DFT results

Cu2BSe3 (Cmc21), (100) slab, 11.0 Å thick layer by PET-OMAD-S (machine-learned potential) → surface energy 0.4 J/m2